compound  space group  functional  VRH shear modulus G [GPa]  Young's modulus (Voigt–Reuss–Hill average) [GPa]  isotropic Poisson ratio (VRH)  polycrystalline P-wave velocity [km/s]  polycrystalline transverse sound velocity [km/s]  Debye temperature derived from elastic moduli [K]
Na4AuBr2Cl  P2/m  PET-OMAD-S (machine-learned potential)  11.75  30.21  0.286  3.136  1.718  194.4